First-principles data

- YbCu4Al8 (Immm), neutral Al vacancy (14-fold site), 26-atom cell, from the pure elements: r2SCAN formation energy 1.16 eV
- In₇Y (Fm-3m), neutral In-on-Y antisite, Y-rich environment, 32 atoms per supercell: r2SCAN+D3(BJ) (remark: doubtful: it includes the strain energy of another functional's geometry) formation energy 2.56 eV
- PtSe₈SnZr₂ (P3m1), neutral Pt-on-Zr antisite (site 1 of 2), 36-atom supercell, referenced to the pure elements: rVV10 formation energy 3.69 eV
- Ca₄H₁₄Mg₃ (P-62m), neutral vacancy on the H sublattice (12-fold site), 63-atom supercell, referenced to the pure elements: r2SCAN (remark: doubtful: it includes the strain energy of another functional's geometry) formation energy 1.37 eV
- Mg3Sc4Al (P4/mmm), neutral Al-on-Mg antisite (14-fold site), 32-atom cell, from the pure elements: vdW-DF2 formation energy -0.95 eV
- Rh₂SiTi (I4/mmm), neutral Ti-on-Rh antisite, 32-atom supercell, referenced to the pure elements: PET-MAD-S 1.6 (machine-learned potential) formation energy 1.26 eV
- Cu₃FrS₂ (P-3m1), neutral Cu interstitial, 36-atom supercell, referenced to the pure elements: HSE06 (remark: doubtful: it includes the strain energy of another functional's geometry) formation energy 2.24 eV
- As₂Np (P4/nmm), neutral As interstitial, Np-rich environment, 24 atoms per supercell: r2SCAN formation energy 2.56 eV
- Al8PAs5Sb2 (Pm), neutral Sb-on-As antisite (site 4 of 5), 48-atom cell, from the pure elements: PET-OMat-S (machine-learned potential) formation energy 0.76 eV
- Sr3Pd4Sb4 (Immm), neutral Pd interstitial, 33-atom cell, from the pure elements: TM (remark: doubtful: it includes the strain energy of another functional's geometry) formation energy 0.08 eV
- CaMg2Al2N4 (Cm), neutral Al vacancy (site 2 of 2), 27-atom cell, from the pure elements: PBEsol formation energy 8.55 eV
- MoCuAl10 (P-1), neutral Mo-on-Al antisite (next to 9 Al and 3 Mo), 36-atom cell, from the pure elements: HSE06 (remark: doubtful: it includes the strain energy of another functional's geometry) formation energy 0.23 eV